{"formula": "amorphous InGaZnO4 (cooled at 3 K/ps)", "case": "Zn atom (bonded to 5 O; 2.60 Å from the defect) at interstitial H (charge +1; as a hydroxyl; nearest metals Zn at 2.5 Å, Zn at 2.6 Å, In at 2.7 Å, Zn at 2.9 Å and Zn at 3.0 Å)", "xc": "r2SCAN", "remark": "not checked against measurements; a learned potential made the glass; without the cell's charged background, about 0.2 eV higher per unit of positive charge; with the core hole its sign may differ", "initial-state ΔBE(Zn 1s) vs. the Zn mean in the defect-free film [eV]": 0.10, "initial-state zinc 1s core-electron binding energy minus that of the same atom without the defect [eV]": 0.19}